Calculated properties

formula  symmetry  case  theory  remark  result
tungsten (W)  Pm-3n, #223  helium in an interstitial position (He_i), energetically most favorable site, chemical potential taken from gaseous He  r2SCAN+rVV10 on rescaled r2SCAN geometries  not checked against measurements  solution energy (without zero-point energy) 5.73 eV; solution energy (with zero-point energy from r2SCAN) 5.82 eV
ruthenium aluminide (RuAl)  Pm-3m, #221  kink in a step parallel to the [1-11] direction on the (110) facet, no reconstruction, vicinal (10 7 -2) cell with kinks every 12.0 Å along the step and 8.9 Å terraces, kink missing 0.5 Al atoms compared with bulk plus terraces, mean over Ru with coordination number 12 at a 3.09 Å cutoff  GGA-PBEsol  -  outward displacement from the bulk site (normal to the vicinal surface) 0.12 Å; mean change in its bond lengths from the bulk 0.4 %; centre of its occupied d states (relative to the Fermi level) -2.12 eV
O3/β-Si3N4(0001) with 6.0 nm⁻² Si–H and 6.0 nm⁻² NH  -  molecularly adsorbed at 0.67 per nm²  RPBE-D3//r2SCAN+rVV10  not checked against measurements; the gap nearly closes, so it's sensitive to the cell and method; at best metastable, as a reacted form is lower in r2SCAN+rVV10  adsorption energy (negative if bound) -0.50 eV
monoclinic zirconium dioxide  -  magnesium-nitrogen pair (MgZr–NO), charge 0, spin 1/2, on the O site with 3 Zr at a mean 2.09 Å, about C1 symmetry, nucleus: Mg with 6 O at 2.01 to 2.30 Å and 1 N at 2.39 Å, part of the defect, 2.39 Å from the atom with the most spin  HSE  the isotropic part lacks core polarization  isotropic ²⁵Mg hyperfine coupling a 2.90 MHz; axial ²⁵Mg hyperfine coupling b (A∥ = a + 2b) -0.28 MHz
[Ge(C2O4)2(OH)2]²⁻(aq)  -  octahedral, singlet, ligand bound by 4 carboxyl O; ligand, in any protonation state: oxalate  B3LYP-D4/C-PCM with no outer waters  -  O-H bond length of the most positive H 0.969 Å; zero-point energy 213.0 kJ/mol; coordination number of Ge 6
(001)-oriented polar orthorhombic Hf0.5Zr0.5O2 (space group Pca2_1) between short-circuited oxygen-terminated IrO2(100) electrodes  -  8 cation planes thick, ordered alloy, rutile IrO2 strained to fit the film, abrupt single-domain model, polarization counted from cubic fluorite, with 1/2 O added and 1/2 H added for each outermost cation at its top interface, polarized away from the top interface  PBEsol on r2SCAN+rVV10 geometries  not checked against measurements  out-of-plane electric field in the film (negative if it opposes the polarization) -11.4 MV/cm
the reaction AlI3* → AlI2* + I* on Al-terminated Al3Ti(110) precovered with 10.0 Cl per nm²  -  1.4 nm² cell  harmonic transition-state theory on r2SCAN+rVV10//rev-vdW-DF2  the same calculation in rev-vdW-DF2 missed its lab check on clean surfaces' barriers; the surface itself rearranges; the layer has a lower arrangement that the search missed; may include the slab's own magnetism; may include a further rebuilding of the surface; may be too fast, as any rise to the separated fragments isn't counted  log10 of the forward rate constant in s⁻¹ (200 °C) -2.6; log10 of the forward rate constant in s⁻¹ (300 °C) 0.1; log10 of the forward rate constant in s⁻¹ (400 °C) 1.9
bare Cu(100)  -  ordered monolayer of the sulfonic acid C6H6O3S (R-SO3H → RSO3* + ½ H2, R = phenyl), 5.26 molecules per nm², 2 per cell  rev-vdW-DF2  not checked against measurements  reaction energy per molecule (from the uncoated surface and the gas, negative if favourable) -1.36 eV; reaction energy per area (from the uncoated surface and the gas, negative if favourable) -7.2 eV/nm²; work function of the uncoated surface 4.81 eV
4H-SiC  P63mc  Ta on Si's site, 4H polytype, charge -1, spin 1, on the quasi-cubic site of Si, about C3v symmetry, nucleus: Ta with 5 C at 2.07 to 2.77 Å, part of the defect and with the most spin  DD-PBE0 on HSE06 geometries  -  net spin on the atom (in its Voronoi cell) 0.991 electrons
Zr-O hydrolysis step in acidic wet etching of ZrO2 (modeled by the Zr(OH)3-OZr(OH)3 cluster) with aqueous H3O⁺  -  microsolvated by 6 additional H2O, c(etchant) = 1 mol/L, bond hydrolysis  PBE0-D3(BJ)/SMD//B3LYP-D4  this method missed its lab check; the change with temperature is unreliable; the metal has fewer neighbors than in many solids, so may react far more easily than its film; the metal may hold too few waters; ωB97M-V's barriers on metals are below measured ones; forms with a further bridge, which can be much lower, were left out  log10 of the Eyring rate per bond in s⁻¹ (80 °C, 1 mol/L of etchant) 3.0; log10 of the Eyring rate per bond in s⁻¹ (160 °C, 1 mol/L of etchant) 4.8
titanium mononitride (TiN)  Fm-3m, #225  (100) cleavage through a layer of substitutional Ir on Ti sites, 2.79 Ir/nm² (1 per 4 in-plane primitive cells), charge-neutral cell, cleaved between planes 2.12 Å apart, Ti and N in the outermost layer of both faces  r²SCAN  -  traction (at a rigid opening of 2.2 Å) 2.28 GPa
monoclinic HfO2(001) between Ti3AlC(001) electrodes  -  Al atom (bonded to 1 O at 1.90 Å and 5 Ti at 2.76 to 3.14 Å; 2.7 Å from the defect's centre; in the electrode's outer plane) at a Ti vacancy (in the electrode's outer plane) in a stack  PBEsol ΔSCF on r2SCAN geometries  atoms' shifts narrowly missed their lab check; one small model of the interface; atoms move off their sites; the stack's own moments are left out  core-level Al 2p binding energy (from the Fermi level, calibrated to one measured line) 73.23 eV
wurtzite aluminum nitride  -  palladium replacing aluminum (PdAl), spin magnetic moments of 1 and 0 μB in charge states -2 and -3, respectively  r²SCAN  this method missed its lab check  transition level above valence band (-2/-3) 3.81 eV; transition level below conduction band (-2/-3) 1.10 eV
tetragonal SrTiO3  I4/mcm  vanadium (V, which isn't a vacancy) on Ti's site, charge -1, spin 1, about C1 symmetry, nucleus: O with 1 Ti at 1.84 Å, 1 V at 2.03 Å and 2 Sr at 2.67 to 2.69 Å, 2.03 Å from the atom with the most spin  HSE  some of the distortion may be the host's own  principal ¹⁷O hyperfine value (smallest in size) 3.63 MHz; principal ¹⁷O hyperfine value (middle in size) 3.88 MHz; principal ¹⁷O hyperfine value (largest in size) 4.83 MHz; core-polarization part of the isotropic ¹⁷O hyperfine coupling -0.07 MHz
reactant-side complex (gas-phase protolysis, RuF5 + HBr → RuBrF4 + HF)  -  quartet state  ωB97X-D3(BJ)  -  H-F distance (bond that the reaction forms) 2.58 Å; H-F Mayer bond order (bond that the reaction forms) 0.00
wurtzite GaN  P63mc  Li on Ga's site next to P on N's site, charge -2, C3v symmetry  HSE06 at r2SCAN's lattice  -  mean distance from Li to 3 N neighbours (for the defect's Li) 1.994 Å
amorphous ternary oxide containing gallium and zinc in a mole ratio of 5 to 1  -  Ga atom (bonded to 4 O; 2.56 Å from the defect) at interstitial H (charge -1; as a hydroxyl; nearest metals Zn at 2.5 Å, Ga at 2.5 Å, Ga at 2.6 Å, Ga at 2.6 Å and Ga at 2.8 Å)  LAK on r2SCAN geometries  such values missed their lab check; a learned potential made the glass; metals trap two of the electrons; the sign means little, as η is near 1  quadrupole coupling C_Q of ⁷¹Ga 17.9 MHz
(100) surface of Si0.5Ge0.5 in the 2×1 reconstruction with one F at each end of every dimer  -  etch step F2(g) → F (on a further Ge and a further Ge) + F (on the site's own Ge), with the surface's Ge-Ge and Ge-F parted, and Ge-F formed (the first reaction of F2 near the Ge-Ge back bond of (*Ge)(*Si)GeF2; once the site has reacted with 1 F2), at a site with one Ge that starts bonded to F at 1.72, F at 1.78, Si at 2.40 and Ge at 2.43 Å, 1.22 nm² cell  rev-vdW-DF2//r2SCAN+rVV10  not checked against measurements; one random arrangement of the alloy  adsorption energy before reaction (negative if bound) -0.13 eV; reaction energy (from the separated reactants to the product) -5.18 eV
Ta(CH3)(NH2)Cl2* + CH3* formation from Ta(CH3)2(NH2)Cl2* on the (10-11) plane of ε-TaN with a terminating N layer  -  -  RPBE//rev-vdW-DF2  a bond is so stretched that an adsorbate may be little more than its pieces  activation barrier from the adsorbed reactant 0.20 eV
InGaZnO4 (amorphous, 6.9 surface OH per nm²)  -  surface O atom (bonded to Ga and In, and to Hf of the adsorbate; 0.4 Å below the adsorbate-free surface's top heavy atom) beside the adsorbed product of the step O-H* + O-Hf(NEtMe)3* → (O)2Hf(NEtMe)2* + HNEtMe (earlier: Hf(NEtMe)4 binds at O-H and loses NEtMe as HNEtMe), coverage = 0.86/nm2  r2SCAN+rVV10  one small patch, and a learned potential made the glass; the surface is metastable, as it has a lower form; the product may have lower forms  bond length O-Ga 1.92 Å; bond length O-In 2.10 Å; bond length O-Hf (to the adsorbate) 2.06 Å
H2F3⁻-mediated Si–N bond breaking in the Si(NHSiH3)F2-NHSiH3 cluster model of silicon nitride in water  -  3 additional explicit H₂O, etchant at 1 mol L⁻¹, associative reaction path  ωB97M-V/SMD//B3LYP-D4  this method missed its lab check; the change with temperature is unreliable; rough, as its top isn't a saddle; ωB97M-V's Si-N barriers are far below those from measured etch rates  Gibbs energy barrier at 80 °C (largest rise from the reactants or any minimum reached first) 53.5 kJ/mol; log10 of the Eyring rate per bond in s⁻¹ (80 °C, 1 mol/L of etchant) 5.0
one H atom on free-standing monolayer h-BN with a six-atom hole (one ring) whose 6 rim atoms each carry one H  -  -  r2SCAN+rVV10  barely checked against measurements  binding energy (at its deepest site, against the free atom, positive if bound) 0.49 eV; energy relative to ½ H2 (at its deepest site) 1.84 eV; energy relative to an adatom on the pristine sheet (at its deepest site) -0.41 eV
amorphous In2O3  -  O atom (bonded to 3 In; 2.55 Å from the defect) at interstitial H (charge -1; as H on metal; nearest metals In at 1.9 Å, In at 2.0 Å, In at 2.9 Å, In at 3.3 Å and In at 3.4 Å)  r²SCAN  such values missed their lab check; a learned potential made the glass; the structure isn't a minimum in HSE06; usually not the lowest form at this charge  quadrupole coupling C_Q of ¹⁷O 4.43 MHz; field-gradient asymmetry η 0.53
amorphous ternary oxide containing gallium and zinc in a mole ratio of 1 to 2  -  Ga atom (bonded to 4 O; 3.57 Å from the defect) at an O vacancy with one H 4.0 Å away (charge -1; as H on metal; the missing O was bonded to 1 Ga and 2 Zn; the metals nearest to the vacant site are Zn at 1.4 Å, Zn at 1.7 Å, Ga at 2.1 Å, Ga at 3.1 Å and Zn at 3.2 Å)  r²SCAN  not checked against measurements; a learned potential made the glass; metals trap two of the electrons, and in HSE06 such forms are almost never as stable as charge +1; without the cell's charged background, about 0.2 eV higher per unit of positive charge; with the core hole its sign may differ  initial-state Ga 1s binding-energy shift (relative to its element's mean in the defect-free film) 0.03 eV; initial-state Ga 1s binding-energy shift (relative to the same atom without the defect) 0.04 eV